{"formula": "a free-standing (001) film of 6 cation layers cut from antipolar orthorhombic (Pbca) ZrO2", "case": "indexed on a 10.1 × 5.3 × 5.1 Å cell, at -3% biaxial strain, bare", "xc": "r2SCAN+rVV10", "remark": "not checked against measurements; the k-mesh can miss a band edge", "ionisation potential averaged over the two faces [eV]": 6.80, "mean of the top- and bottom-surface EAs [eV]": 3.07, "calculated Eg (counting any surface states) [eV]": 3.72}
{"formula": "c-HfO2 (110) slab in vacuum (Fm-3m, 8 cation layers)", "case": "H2O coverage of 2 per 36 Å² on each side", "xc": "one-shot HSE06 on r2SCAN+rVV10 orbitals and geometries", "remark": "not checked against measurements; the film left that phase as it relaxed, and what it became depends on the search; sensitive to the arrangement of H; the k-mesh can miss a band edge", "ionisation potential averaged over the two faces [eV]": 6.58, "mean of the top- and bottom-surface EAs [eV]": 0.76, "calculated Eg (counting any surface states) [eV]": 5.82}